Computed values

We ran GGA-PBE on SrCaMn2Bi4 [P4mm] (+1.2% uniaxial strain along [100]) (remark: not the ground state) and found that its c-axis lattice parameter is 10.91 Å, its density ρ is 7.682 g/cm3, its average nearest-neighbor distance ⟨dNN⟩ is 3.097 Å, its shortest Mn nearest-neighbour distance is 2.835 Å, its longest Mn bond length in the first coordination shell is 2.847 Å and its ⟨ε⊥⟩ is -0.428 %.
We ran GGA-PBEsol on InAl3O6 [#146] (biaxial ε∥ = +1.5%, (11-20) plane) and found that its c-axis lattice parameter is 13.52 Å, its density ρ is 5.011 g/cm3, its average nearest-neighbor distance ⟨dNN⟩ is 1.904 Å, its shortest O nearest-neighbour distance is 1.865 Å, its longest O bond length in the first coordination shell is 2.083 Å and its out-of-plane strain ε⊥ for the (11-20) orientation is -1.002 %.